[r2SCAN meta-GGA] orthorhombic calcium niobium nitride Ca3NbN3 (Cmcm): elastic Debye temperature θD = 475.3 K
[MS-B86bl] rhombohedral BiCZr6 (R-3): heat of formation = -0.37 eV atom⁻¹
[DFT (PBEsol)] rhombohedral yttrium indium aluminum nitride YIn5AlN7 (R3m), +2% biaxial strain in the (0001) plane: E_strain = 11.48 meV/atom, mean biaxial stress (tension positive) = 7.441 GPa
[SevenNet-l3i5 (machine-learned potential)] orthorhombic cadmium mercury selenide Cd3HgSe4 (Pmm2): bulk modulus = 44 GPa
[PET-OMAD-S (machine-learned potential)] PdH2 (Fm-3m): bulk modulus = 180 GPa
[GLLB-SC] monoclinic GeSeSnTe (Pm): calculated band gap Eg = 0.81 eV
[HSE06 hybrid DFT] orthorhombic Ba2ZnBi2 intermetallic (Ibam), -2.4% uniaxial strain along [010]: calculated band gap Eg = 0.48 eV
[DFT (PBEsol)] orthorhombic bismuth niobium oxide BiNbO4 (Cmcm), on the lattice of BiVO4: median optical excitation energy = 6.812 eV
[PBEsol+DMFT] tetragonal Fe4PtAl5 intermetallic (P4/mmm): max. long-lived d moment (PM state) = 0.663 Bohr magnetons, maximum short-time (τ = 0) d-shell moment = 1.754 Bohr magnetons, ratio of the quasiparticle effective mass to the band mass = 1.666
[DFT (PBEsol)] hexagonal calcium yttrium selenide CaYSe2 (P63/mmc) (remark: without LO-TO splitting): top zone-centre optical mode = 207 cm-1
[r2SCAN meta-GGA] monoclinic copper bismuth oxide CuBi2O6 (C2): average distance from the Cu site to its 4 nearest neighbors = 1.889 Å
[DFT (PBEsol)] tetragonal francium sodium lithium selenide Fr2NaLiSe2 (P-4m2): calculated band gap Eg = 1.81 eV
[r2SCAN meta-GGA] orthorhombic strontium magnesium oxide SrMg2O3 (Immm), on the lattice of BaMg2O3: CBM effective mass = 0.37 m_0
[AM05] CsRbCdNiF6 (F-43m), spins alternating (001) planes: largest local magnetic moment (spin contribution) = 1.634 Bohr magnetons
[MGGAC] tetragonal V5MnFe4 intermetallic (P4/mmm), -1.5% biaxial strain in the (001) plane (remark: doubtful): calculated band gap Eg = 0.00 eV
[HSE06+D3] monoclinic gold chloride AuCl3 (P21/c), -0.5% uniaxial strain along [100]: calculated band gap Eg = 2.59 eV